Formula, Symmetry, System, Theory, Result
ordered In0.75Ga0.25P0.75As0.25, Cm, under biaxial strain of -1.2% in the (001) plane, HSE06, lowest zone-centre optic mode frequency (negative when imaginary) 51.44 cm-1
CsHgBrICl, P21/m, -, PET-MAD-S 1.6 (machine-learned potential), formation enthalpy -1.3 eV atom⁻¹
LiTlS, P3m1, -, PBEsol, Debye characteristic temperature from elastic data 134.0 K
Ga2TeS4, C2/m, -, HSE06+D3(BJ), directional harmonic mean hole mass ⟨1/mh*⟩⁻¹ 0.567 m0; Voigt–Reuss–Hill shear modulus 19.05 GPa; Young's modulus E in the Hill approximation 46.08 GPa; highest zone-center phonon frequency of the computed cell 419.6 cm-1; ν (Hill average) 0.209
ordered Ge0.25Sn0.75S1.75Se0.25, P3m1, at the lattice parameters of HfSn3S7Se, rVV10, lowest zone-centre optic mode frequency (negative when imaginary) 17.05 cm-1
ordered Hf0.5Zr0.5GeO4, Cm, P = 15 GPa, r²SCAN, total (electronic + ionic) dielectric constant 11
BeSnPAs, I212121, -, PET-OMAD-S (machine-learned potential), Voigt–Reuss–Hill shear modulus 39.93 GPa; Young's modulus E in the Hill approximation 100.1 GPa; ν (Hill average) 0.254; polycrystalline longitudinal elastic wave velocity vl 5.080 km/s; transverse sound velocity vt of the polycrystalline aggregate 2.917 km/s; Debye characteristic temperature from elastic data 351.5 K
baddeleyite-type NbNO, P21/c, +1% biaxial strain in the (010) plane, r²SCAN, strain energy per atom 3.037 meV atom⁻¹; mean in-plane stress σ∥ (positive = tensile) 4.517 GPa